Computed values

Compound & Space group & Case & Theory & Remark & Result \\
\hline
ilmenite-type LiNbO3 & R-3 & Fe substituting for Li, 1 in 8 & WC & - & net spin moment of the cell 3 μB; largest spin moment on one atom 3.281 μB \\
Ca3 O4 Sr1 & #221 & Bi substituting for Sr (Bi_Sr), on 1 of 4 sublattice sites & SCAN & doubtful: the moment doesn't fit the electron count, so bands are partly filled on this k-mesh & net spin moment of the cell 0.704 μB; largest spin moment on one atom 0.023 μB \\
Ba4 Bi1 I5 & #71 & neutral Ba vacancy defect (Vac_Ba) (7-fold site), calculated in a cell of 30 atoms & r2SCAN meta-GGA & - & net spin moment of the cell 2 μB \\
Ba3 Ni1 O9 Sb2 & #164 & Sn substituting for Sb (Sn_Sb), on 1 of 4 sublattice sites & r2SCAN+rVV10 & doubtful: the moment doesn't fit the electron count, so bands are partly filled on this k-mesh & net spin moment of the cell 3.136 μB; largest spin moment on one atom 1.727 μB \\